compound & system & method & N(E) within ~0.2 eV of EF [states/eV per atom] & spin polarization ratio near the Fermi energy [%] & largest on-site spin moment [Bohr magnetons] \\
\hline
Mo2Nb2Zr & (001)-cut slab, thickness: approx. 9 Å, indexing: ordered cell, substitution: Cr for outermost Mo & GGA-PBEsol & 1.116 & -7.53 & 2.621 \\